monoclinic CdPbHg6Se8 (Pm) by vdW-DF2 (remark: doubtful: it includes the strain energy of another functional's geometry) -> energy of mixing from CdHg3Se4 and PbHg3Se4 in the Pmn21 structure 4.157 meV/atom